Relaxed structures from a DFT study of these cases, among others:
- the reaction Fe* + F* + HBr(g) → FeBr* + HF(g) at a top Fe atom (originally bonded to 5 F) on FeF3(01-12) at its fivefold site
- the reaction FeBr* + 2 F* → Fe vacancy + FeF2Br(g) at a top Fe atom (originally bonded to 5 F) on FeF3(01-12) at its fivefold site
- the reaction Fe* + 3 F* → Fe vacancy + FeF3(g) at a top Fe atom (originally bonded to 5 F) on FeF3(01-12) at its fivefold site
- the reaction Fe* + 3 F* + HBr(g) → Fe vacancy + FeF2Br(g) + HF(g) at a top Fe atom (originally bonded to 5 F) on FeF3(01-12) at its fivefold site
- the vacancy left by removing a top Fe atom (originally bonded to 5 F) and 3 F on FeF3(01-12) at its fivefold site
- the etch reaction FeF3(s) + HBr(g) → FeF2Br(g) + HF(g) of bulk FeF3 (R-3c)
- the reaction Fe* + F* + SiBr4(g) → FeBr* + SiFBr3(g) at a top Fe atom (originally bonded to 5 F) on FeF3(01-12) at its fivefold site
- the reaction Fe* + 3 F* + SiBr4(g) → Fe vacancy + FeF2Br(g) + SiFBr3(g) at a top Fe atom (originally bonded to 5 F) on FeF3(01-12) at its fivefold site

They can include metastable forms and reference structures, such as a clean host or a free molecule. Learned potentials proposed many of the starting structures, and made any amorphous part.

A slab (87 F and 29 Fe atoms, net moment 5 μB), relaxed in r2SCAN+rVV10 with the first 35 atoms held:
116
Lattice="11.2976 0 0 0.6226 11.7388 0 0 0 30" pbc="T T F"
F 10.87 0.518 6
F 6.476 2.865 6
F 2.081 5.213 6
F 8.985 7.561 6
F 4.59 9.909 6
F 7.945 0.934 7.412
F 1.896 1.211 7.366
F 3.55 3.282 7.412
F 8.799 3.559 7.366
F 10.453 5.63 7.413
F 4.404 5.906 7.366
F 6.058 7.978 7.412
F 11.307 8.254 7.366
F 1.664 10.325 7.412
F 6.913 10.602 7.366
Fe 0.173 0.32 7.643
Fe 7.076 2.668 7.643
Fe 2.681 5.016 7.643
Fe 9.584 7.363 7.643
Fe 5.19 9.711 7.643
Fe 3.586 1.542 8.136
Fe 10.489 3.89 8.136
Fe 6.094 6.238 8.136
Fe 1.7 8.586 8.136
Fe 8.603 10.933 8.136
F 5.468 1.692 8.249
F 1.074 4.04 8.248
F 7.977 6.388 8.249
F 3.582 8.736 8.249
F 10.486 11.083 8.249
F 10.709 2.02 8.266
F 6.314 4.368 8.265
F 1.92 6.716 8.266
F 8.823 9.063 8.266
F 4.428 11.411 8.266
F 0.721 0.204 9.62
F 7.657 2.516 9.623
F 3.188 4.87 9.623
F 10.172 7.213 9.607
F 5.746 9.604 9.66
F 5.621 6.702 9.839
F 1.092 9.035 9.815
F 3.088 1.985 9.855
F 9.995 4.27 9.878
F 8.11 11.336 9.873
F 2.65 7.174 11.003
F 7.839 7.408 11.047
F 3.427 9.769 10.988
F 9.707 0.385 11.115
F 5.348 2.692 11.111
F 7.129 4.797 11.145
F 9.611 9.517 11.088
F 4.627 0.133 11.159
F 0.221 2.496 11.184
F 0.912 5.063 11.157
Fe 0.294 0.582 11.423
Fe 7.23 2.895 11.405
Fe 2.796 5.306 11.433
Fe 9.729 7.62 11.385
Fe 5.294 9.968 11.474
Fe 1.848 8.829 11.592
Fe 3.752 1.759 11.676
Fe 6.297 6.461 11.674
Fe 8.783 11.13 11.733
Fe 10.65 4.119 11.753
F 4.663 5.49 11.791
F 2.171 0.716 11.9
F 7.303 1.078 12.048
F 9.035 3.12 12.047
F 2.963 3.467 12.028
F 9.749 5.797 11.989
F 11.533 7.849 12.017
F 5.401 8.115 12
F 0.978 10.48 11.99
F 7.141 10.196 12.065
F 9.127 8.053 13.219
F 11.196 0.976 13.303
F 6.725 3.254 13.336
F 2.336 5.767 13.317
F 2.61 8.657 13.27
F 4.677 10.294 13.338
F 4.418 1.618 13.485
F 6.876 6.305 13.49
F 9.483 11.017 13.487
F 11.115 4.142 13.578
F 2.061 2.107 14.071
F 4.593 5.434 14.218
F 2.294 10.951 14.641
F 5.205 8.043 14.731
Fe 3.674 9.362 14.749
Fe 0.805 0.879 14.976
Fe 7.211 2.885 15.078
F 8.962 3.548 15.064
F 9.933 6.251 15.104
Fe 9.046 7.929 15.065
F 8.036 9.603 15.128
F 7.84 1.109 15.155
Fe 3.639 2.173 15.156
Fe 2.916 5.822 15.162
Fe 5.926 6.343 15.255
Fe 10.724 4.396 15.522
F 2.717 7.675 15.462
Fe 9.364 11.025 15.482
F 10.539 0.017 15.648
F 10.352 9.146 15.593
F 5.466 2.258 15.732
F 0.142 2.55 15.706
F 3.245 3.899 15.68
F 1.154 5.335 15.676
F 6.672 4.595 15.752
F 7.535 7.147 15.937
F 2.539 1.126 16.211
F 4.192 10.065 16.273
F 4.469 6.139 16.479
F 10.287 4.55 17.22
F 8.966 11.141 17.189
